DFT results

DFT-r2SCAN gives O$_2$TlTm (R$\bar{3}$m) (remark: 4f moments left out) a net spin moment of 0.00 Bohr magnetons per atom.

DFT-r2SCAN gives AlBBeTi$_2$ (Amm2) a net spin moment of 0.00 Bohr magnetons per atom.

DFT (LDA) predicts that Ga$_3$Pd$_2$Y (P6/mmm) has a net spin moment of 0.00 Bohr magnetons per atom.

DFT-r2SCAN predicts that Sr2ZnWN4 (I-4) has a net spin moment of 0.00 Bohr magnetons per atom.

DFT-r2SCAN gives NiPZr (P6$_3$/mmc) a net spin moment of 0.00 Bohr magnetons per atom.

DFT-r2SCAN predicts that O$_2$SSeTh$_2$ (P4mm) has a net spin moment of 0.00 Bohr magnetons per atom.

DFT-r2SCAN gives F$_6$GeHg (R$\bar{3}$) a net spin moment of 0.00 Bohr magnetons per atom.

DFT-r2SCAN predicts that SrHf2TaS6 (C2/m) has a net spin moment of 0.00 Bohr magnetons per atom.

DFT-r2SCAN predicts that BBe$_5$ (P6$_3$/mmc) has a net spin moment of 0.00 Bohr magnetons per atom.

r2SCAN+rVV10 predicts that BaPRb (F$\bar{4}$3m) has a net spin moment of 0.00 Bohr magnetons per atom.

DFT-r2SCAN gives GeHLiTh (P$\bar{6}$m2) a net spin moment of 0.00 Bohr magnetons per atom.

DFT-r2SCAN predicts that BaBr$_2$F$_2$Pb (P4mm) has a net spin moment of 0.00 Bohr magnetons per atom.

DFT-r2SCAN predicts that CeHfO4 (P21) has a net spin moment of 0.00 Bohr magnetons per atom.

DFT-r2SCAN gives Cu$_3$O$_4$V (Pmn2$_1$) a net spin moment of 0.00 Bohr magnetons per atom.

r2SCAN+rVV10 predicts that Hg$_3$O$_4$S (C2) has a net spin moment of 0.00 Bohr magnetons per atom.

DFT-r2SCAN gives AgRhS$_2$ (R$\bar{3}$m) a net spin moment of 0.00 Bohr magnetons per atom.

r2SCAN+rVV10 predicts that Sr2AtIF2 (P4mm) has a net spin moment of 0.00 Bohr magnetons per atom.

r2SCAN+D4 predicts that AuLiS (Fddd) has a net spin moment of 0.00 Bohr magnetons per atom.

r2SCAN+rVV10 predicts that BiBrCu (R$\bar{3}$m) has a net spin moment of 0.00 Bohr magnetons per atom.

DFT-r2SCAN gives BaMg$_2$P$_2$ (P$\bar{3}$m1) a net spin moment of 0.00 Bohr magnetons per atom.

r2SCAN+rVV10 gives Hf2SiAsTe2 (P-4m2) a net spin moment of 0.00 Bohr magnetons per atom.

DFT-r2SCAN predicts that CGaLu (Cmcm) has a net spin moment of 0.00 Bohr magnetons per atom.

DFT-HSE06 gives CaF$_4$Pb (Fd$\bar{3}$m) a net spin moment of 0.00 Bohr magnetons per atom.

r2SCAN+rVV10 predicts that AuCs$_3$I$_5$Li (Cm) has a net spin moment of 0.00 Bohr magnetons per atom.